SiOCH, modeled as methylated amorphous SiO2 with 2.8 Si-CH3 and 1.4 OH per nm², reaction iPrOH → OiPr* + H* (by O-H scission, opening one of the surface's Si-O bonds; iPrOH = isopropanol), surface cell area 1.45 nm², p = 10 Pa by transition-state theory on ωB97M-V//r2SCAN+rVV10 (remark: r2SCAN+rVV10 missed its lab check on sticking probabilities; one patch of a glass that a learned potential made; the product can fall back, so it assumes a further step that takes 1 s; the slab may have a lower form; with estimated vibrations) => lg(r_net / s⁻¹) per site, competing pathways excluded, T = 150 °C -12.7, lg(r_net / s⁻¹) per site, competing pathways excluded, T = 250 °C -13.0, lg(r_net / s⁻¹) per site, competing pathways excluded, T = 350 °C -13.3, lg(r_net / s⁻¹) per site, competing pathways excluded, T = 450 °C -13.4